First-principles data

Calculations on the band of the O-H stretch of weakly hydrogen-bonded OH bonded to Si (the lower in wavenumber of 2 such; 3 modes per cell) at the reacting site before the step O-H* + Hf(OMe)4 → O-Hf(OMe)3* + MeOH on α-cristobalite SiO2(101) with 4.9 single silanols per nm² (1.6 nm² cell) with r²SCAN+rVV10 yield a d_avg of the bonds involved in the stretching mode of 0.968 Å, an axial component of the bond's Cartesian interatomic force constant of 47.1 eV/Å² and a H···O H-bond distance of 2.30 Å.